Q: What does PBEsol give for the band of the antisymmetric Si-N stretch of N bonded to Hf and two Si (one mode per cell) at the reacting site after the step N-HfCl3* + N2H4 → N-HfCl2(NHNH2)* + HCl (earlier: HfCl4 binds at N-H and loses Cl as HCl) on β-Si3N4(0001) functionalized with NH2 at 6.0/nm² and NH at 6.0/nm² (computational cell 1.5 nm² in area) (remark: not checked against measurements; the product may have lower forms; rough, from few k-points)?
A: The infrared intensity (per cell, summed over both in-plane directions) is 650 km/mol.

Task: estimate the r²SCAN+rVV10 result for the band of the rock of CH3 bonded to Si (mixed with the antisymmetric Si-C stretch of CH3 bonded to Si; the 3rd highest in wavenumber of 3 such; one mode per cell) at the reacting site before the step O-SiMe3* + BCl3 → O-BCl2* + SiMe3Cl (earlier: SiMe3(NMe2) binds at O-H and loses NMe2 as HNMe2) on hydroxylated (101) face of α-cristobalite SiO2 with 4.9 OH nm⁻² present as single silanols (computational cell 1.6 nm² in area) (remark: not checked against measurements).
Answer: infrared intensity (per cell, field normal to the surface) 0.2 km/mol

Q: What does r²SCAN+rVV10 give for the band of the symmetric N-C stretch of CH2 bonded to C and N (mixed with the C-C stretch of CH3 bonded to C; rock of CH3 bonded to C; the higher in wavenumber of 2 such; one mode per cell) at the reacting site before the step O-SiH2(NEt2)* + H2O → O-SiH2(OH)* + HNEt2 (earlier: SiH2(NEt2)2 binds at O-H and loses NEt2 as HNEt2) on amorphous InGaZnO4 with 6.9 OH per nm² (1.2 nm² cell) (remark: not checked against measurements; one small patch, and a learned potential made the glass)?
A: The infrared intensity (per cell, field normal to the surface) is 22 km/mol.

Q: What does rev-vdW-DF2 give for the band of the Si-Cl stretch of Cl bonded to Si (mixed with the motion of the slab's own bonds; one mode per cell) at the reacting site after the step SiCl4(g) → SiCl3* + Cl* (at two bonded surface atoms (bare Si and bare Si)) on Si(110) covered with hydrogen except at the reacting site (computational cell 1.3 nm² in area) (remark: not checked against measurements; the product may have lower forms)?
A: The infrared intensity (per cell, field normal to the surface) is 0.0 km/mol.